Calculated properties

Ag4 In1 (R-3m) by PBEsol → mean atomic volume 17.9 A^3/atom
Sr3Pd6Bi2Sb (P-3m1), neutral Pd vacancy, 36-atom cell by PBEsol → DOS within ~0.4 eV of E_F 0.334 states/eV per atom
(100) Ge2 Mn2 Yb1 surface (I4/mmm), 7.8 Å thick by PBEsol+SOC (remark: 4f moments left out) → magnetic moment 0.89 Bohr magnetons per atom
ordered CdSe0.5Te0.5 (P3m1), I_Te, 1 in every 9 substituted by SevenNet-l3i5+D3(BJ) (machine-learned potential) → energy of substitution -0.59 eV
ordered ScSe0.5S0.5 (P63/mmc) by SCAN+rVV10 (remark: doubtful: it includes the strain energy of another functional's geometry) → heat of formation -2.04 eV/atom
Cr1 N6 Ti5 (C2/m) by PBEsol (remark: not the ground state) → longitudinal acoustic velocity (polycrystalline average) 9.704 km s⁻¹, transverse acoustic velocity v_T in polycrystalline form 5.711 km s⁻¹, Debye temperature Θ_D from the average sound velocity 901.2 K
Cu2ZnSnSe4 (I-42m), Li substituting for Sn, 1 in 4 by r2SCAN+rVV10 (remark: doubtful: the moment doesn't fit the electron count, so bands are partly filled on this k-mesh) → total spin moment m_s of the cell 1.587 μB, highest spin magnetic moment among all atomic sites 0.091 μB
Au1 Ir1 Ti4 (P4/mmm) by HSE06 (remark: doubtful: it includes the strain energy of another functional's geometry) → heat of formation -0.61 eV/atom
Ag7 Au2 Pd1 Sn2 (Cm) by r2SCAN (remark: doubtful: it includes the strain energy of another functional's geometry) → mixing energy relative to AuAg4Sn and AuPd4Sn in the Amm2 structure -19.48 meV atom⁻¹
Mo1 Ti2 Zr1 (P4/mmm) by PBEsol+DMFT → largest long-lived d-shell local moment in the paramagnetic state 0.159 μB, max. instantaneous d moment 1.757 μB
C2 In1 Nb4 Ni1 (P-6m2) by BLYP (remark: doubtful: it includes the strain energy of another functional's geometry) → heat of formation -0.38 eV/atom
(0001) Ga1 Rh1 Zn2 surface (P63/mmc), 4.0 Å thick by r2SCAN+D3(BJ) → surface energy 1.51 J/m^2
Sr3Cu2Zn2As4 (P-3m1), Hg substituting for Cu, 1 in 6 by LDA (remark: doubtful: it includes the strain energy of another functional's geometry) → energy of substitution 0.36 eV
(100) Ag1 Al2 Co1 surface (I-4m2), 11.0 Å thick by vdW-DF-cx (remark: doubtful: it includes the strain energy of another functional's geometry) → surface energy 1.85 J/m^2
CsCl-type LaTl (Pm-3m), neutral B interstitial, 32-atom cell, La-rich by r2SCAN → E_f 1.13 eV
ordered PtS0.4Se0.6Te (P3m1), Sb_Te (site 4 of 5), 1 in every 15 substituted by r2SCAN+D3(BJ) → lattice constant a 3.872 Å, lattice constant c 25.12 Å, mean dopant–neighbour distance over the 3 closest atoms 2.645 Å, ΔV_atom/V_atom -0.528 %
ordered Y2Hf0.5Ti0.5IrSi2 (I-42m) by PBEsol → heat of formation -0.89 eV/atom
Al1 B1 In2 Sb4 (Pmm2), Ga_B, 1 in every 4 substituted by HSE06 → energy of substitution -2.33 eV
La3Bi2S (P-3m1), (11-20) surface, 6.7 Å film by HISS (remark: doubtful: it includes the strain energy of another functional's geometry) → surface energy 0.93 J/m^2
Cl3 In1 K1 (R-3) by HISS → calculated max. energy gap near E_F 3.728 eV, calculated energy gap between occupied and unoccupied states 3.728 eV
In1 Ni2 Pu2 (P4/mbm) by PBEsol+SOC (remark: not the ground state) → magnetic moment 1.83 Bohr magnetons per atom
(001) Nd1 P5 surface (P21/m), 5.2 Å thick by r2SCAN (remark: doubtful: it includes the strain energy of another functional's geometry) → surface energy 0.86 J/m^2
(10-10) Au1 Cr1 Te2 surface (R-3m), 3.4 Å thick by PBEsol → E_vac − E_F 5.01 eV
Pt12 Sc1 Sn3 (P4/mmm), neutral v_Sn (site 2 of 2), supercell of 32 atoms by HSE06 → DOS within ~0.4 eV of E_F 0.477 states/eV per atom